## anatase TiO2 in I41/amd, Mg on Ti's site, charge -2
r²SCAN results
remark: such values missed their lab check, which had only other elements
ΔEB(Ti 2p) relative to the perfect crystal (initial state, mean of 4 atoms 3.0 Å from the defect centre): -0.35 eV
ΔEB(Ti 2p) relative to the perfect crystal (initial state, mean of 4 atoms 3.7 Å from the defect centre): -0.32 eV